DFT results

* cesium chloride CsCl₄ [Pm-3m, cubic]: DFT (r2SCAN) density 3.20 g/cm^3, decomposition energy (negative if stable) 228 meV per atom, E_coh 1.97 eV per atom, electronic density of states at the Fermi level N(E_F) 0.27 per eV per atom
* actinium nickel manganese oxide Ac₄NiMn₃O₁₂ [R-3, rhombohedral], double counting: following, kelvin: 600: PBEsol+DMFT at 600 K, paramagnetic (remark: probably too wide) energy gap from paramagnetic DMFT 2.1 eV
* RbCoMn3O8 [R3m]: r²SCAN+rVV10 incompressibility 62 GPa
* Zr₃Si₂O₄ [I4/mmm, tetragonal]: DFT (PBE) net spin moment 0.00 Bohr magnetons per atom
* strontium neodymium aluminum oxide SrNd₂Al₂O₇ [I4/mmm, tetragonal]: DFT (r2SCAN) density 6.42 g/cm^3, decomposition energy (negative if stable) -9 meV per atom
* LiPbBr3 [R3c], gap: HSE06: the Bethe-Salpeter equation (on r²SCAN's bands) BSE binding energy of the lowest singlet exciton 0.663 eV, E(first bright exciton) − E(S_1) 0.000 meV, splitting between the lowest singlet and the first non-dark singlet 0.000 meV, total oscillator strength of the lowest bright exciton 3.65 per nm³, first bright exciton's oscillator strength in its most strongly absorbed polarisation 11.0 per nm³, singlet–triplet energy gap ΔE_ST 318.8 meV
* cesium potassium iron oxide CsK₄FeO₄ [I-4, tetragonal]: DFT (PBE) cell volume per atom 29.2 A^3/atom
* zinc manganese telluride ZnMn₃Te₄ [I-42m, tetragonal]: r²SCAN+rVV10 heat of formation -0.53 eV per atom